Simulation summary

r2SCAN gives infinite-layer SrCuO2 (+0.75% uniaxial deformation along [001]) a V/N of 13 Å^3/atom.
vdW-DF2 predicts that In3Ga5Sb5As3 (space group Pmm2, orthorhombic) has a formation energy from the elements of -0.2 eV per atom.
HISS predicts that MnB (space group Cmcm) (+2% biaxial strain in the (001) plane) has a N(E) within ~0.2 eV of EF of 0.240 states/eV per atom, a near-EF spin polarization of -22.77 % and a largest atomic spin magnetic moment of 2.990 μ_B.
optPBE-vdW predicts that Cr3Pt2Pd5 (space group P4/mmm) has a calculated bandgap energy of 0.0 eV.